Simulation summary

the aqueous equilibrium [NbO(OH)2(H2O)3]⁺ ⇌ [NbO(OH)3(H2O)2] + H⁺ | ωB97M-V/SMD//B3LYP-D4 with 12 explicit outer waters plus a DLPNO-CCSD(T) correction found without them (remark: the same calculation in ωB97M-V/SMD missed its lab check; the method's mean absolute error on like measurements is 1.9 log units) | pK_a at 25 °C: 4.2
isolated slab with 5 metal-atom layers built from bulk P42/nmc ZrO2 in the (101) orientation, Miller indices referred to a 3.6 × 3.6 × 5.2 Å cell, under -1.5% biaxial strain, clean surfaces | one-shot HSE06 on r2SCAN+rVV10 orbitals and geometries (remark: not checked against measurements; the k-mesh can miss a band edge) | VBM depth below the mean vacuum level of the two faces: 8.03 eV | electron affinity χ (two-surface average): 2.53 eV | calculated Eg (counting any surface states): 5.5 eV
α-cristobalite SiO2(101) with 4.9 single silanols per nm², band of the antisymmetric C-H stretch of CH2 bonded to C and Si (mixed with the antisymmetric C-H stretch of CH2 bonded to two C; one mode per cell) at the reacting site after the step O-H* + Si(nPr)Cl3 → O-Si(nPr)Cl2* + HCl, 1.6 nm² cell | r2SCAN+rVV10 (remark: such values missed their lab check in r2SCAN+rVV10; the product may have lower forms) | harmonic normal-mode frequency: 3038 cm⁻¹ | anharmonicity-corrected wavenumber (Morse model): 2909 cm⁻¹ | harmonic wavenumber after deuteration (H → D): 2250 cm⁻¹
Cu2O (Pn-3m), N substitutional on O (N_O), ground-state configuration in each charge state | DD-r2SCAN (remark: not checked against measurements) | relaxation volume in charge state 0: -1.4 Å³
aqueous cleavage of the B-N bond of B(OH)2-NHB(NH2)2 (a cluster model of boron nitride) by water, in neat water with 3 additional explicit waters, associative route | ωB97M-V/C-PCM//B3LYP-D4 (remark: this method missed its lab check; in ωB97M-V/SMD it lies below a neighboring minimum, so is no barrier from that side) | first transition-state free energy referenced to the reactants at infinite separation (boron–oxygen bond formation, 25 °C): 59.2 kJ mol⁻¹
C2 adsorbed on W(110) | r2SCAN+rVV10//rev-vdW-DF2 (remark: the same calculation in rev-vdW-DF2 missed its lab check) | formation energy referenced to gas-phase CH4 and H2: 1.30 eV
gas-phase reaction CdH2 → CdH + H | a collision-limit estimate on CCSD(T)//PBE0-D3(BJ) (remark: not checked against measurements) | upper-limit estimate of log10(k∞ / s⁻¹) at T = 200 °C: -16.7 | upper-limit estimate of log10(k∞ / s⁻¹) at T = 300 °C: -10.9 | upper-limit estimate of log10(k∞ / s⁻¹) at T = 400 °C: -6.7
the reaction Pt(CH3)2* → Pt(CH2)(CH3)* + H* on Pt(111) | r2SCAN+rVV10//rev-vdW-DF2 (remark: the same calculation in rev-vdW-DF2 missed its lab check; a stray imaginary mode, so a lower structure may lie near) | transition-state energy relative to the adsorbed reactant: 0.45 eV